formula, symmetry, case, measured, functional, result
orthorhombic NaSi8Y7, Pmmn, -, -, DFT-r2SCAN, K0 78 GPa
3R β-In2Se3, -, -, "In2Se3 (phase not stated): density = 5.67 g/cm³ (300 K), cohesive energy = 3.05 eV per atom (heats of formation)", DFT-r2SCAN, D_calc 5.84 g cm⁻³; energy above the convex hull of competing phases 34 meV per atom; atomisation energy per atom 3.13 eV/atom
CsThCuPo3, P21/m, -, -, r²SCAN+rVV10, K0 21 GPa
Hf3Se2, I4/mmm, (001) surface, -, r²SCAN+rVV10, workfunction 3.98 eV
LaCuSb2, I4/mmm, -, -, DFT-r2SCAN, energy cost of the most favourable interchange of two atoms of different species 3.36 eV
rhombohedral Au4C6Zr9, R-3m, -, -, DFT-r2SCAN, ΔHf -0.83 eV/atom
(1 1 -2) triclinic Ni7PdSi8 surface, P-1, no spin, -, DFT-r2SCAN, workfunction 5.08 eV
(1 0 0) monoclinic Ba2In2NiPd2PtTl2 surface, Pm, no spin, -, DFT-r2SCAN, surface energy σ 0.69 J m-2
monoclinic O17V7Zn, P2, -, -, r²SCAN+U, ΔHf -2.31 eV/atom
In4SbTe3, I4/mmm, interstitial H, -, r²SCAN+rVV10, E_bind (single H interstitial) -0.73 eV; volume occupied by a single inserted H atom 10.3 Å³; difference in total cell magnetic moment (with minus without one interstitial H atom) 0.00 μ_B
mullite-type Al4Bi2O9, -, -, -, HSE06 with spin-orbit coupling, calculated E_gap 3.92 eV
rhombohedral Ca3O6W, R3, neutral vacant oxygen site, -, DFT-r2SCAN, net moment change per monovacancy (ΔM_vac) 0.00 μ_B
orthorhombic C6Mo7, Imm2, -, -, DFT-PBEsol, shear modulus μ 215 GPa; E-modulus 535 GPa
Pb4MgTi2WO12, Pmm2, -, -, DFT-r2SCAN, magnetization M 0.00 μ_B/atom
triclinic MoO40Sn4Ti15, P1, -, -, r²SCANh, D_calc 4.97 g cm⁻³
tetragonal Cu2Se4SiSr, I-42m, -, -, DFT-r2SCAN, shear modulus μ 17 GPa; E-modulus 47 GPa
MnAg3In2, P-3m1, -, -, DFT-r2SCAN, magnetization M 0.00 μ_B/atom
(10-10) hexagonal CsS2Tb surface, P63/mmc, -, -, r²SCAN+rVV10, surface energy σ 0.60 J m-2
tetragonal Co2KN2Th, P42/mcm, "double counting: following, kelvin: 600", -, r²SCAN+DMFT at 600 K, "magnetic-ion character at the poorer band edge in DMFT, set to 0 if gapless or if a wide band determines the gap 0.00 %"
CoWN2, P63/mmc, -, -, DFT-r2SCAN, maximum local magnetic moment 2.27 μ_B; magnetic polarization J 0.00 T; energy of the lowest non-ferromagnetic order relative to the ferromagnetic state -71 meV per magnetic atom
orthorhombic Ac2InNiPd, Amm2, -, -, DFT-r2SCAN, shear modulus μ 25 GPa; E-modulus 66 GPa
(0 1 0) monoclinic O7V3 surface, Cc, on: anion, -, r²SCAN+rVV10, E_ads(H) on an anion -0.99 eV
cubic As5O12Sc3, I-43m, -, -, DFT-r2SCAN, shear modulus μ 47 GPa; E-modulus 119 GPa
trigonal CoGeO6Te, P312, -, -, DFT-r2SCAN, magnetization M 0.00 μ_B/atom